Crystal	System	Method	Remark	Binding energy of the reactant to the surface (negative if bound) [eV]
α-cristobalite SiO2(101) with 4.9 single silanols per nm²	reaction O-AlMe(OiPr)* + NH2 → O-Al(OiPr)(CH2)* + NH3 (hydrogen abstraction by a radical; following O-H* + AlMe2(OiPr) → O-AlMe(OiPr)* + CH4; the grafted Al is bonded to one O and one OH of the surface), 1.63 nm² cell	RPBE//r²SCAN+rVV10	not checked against measurements	-0.39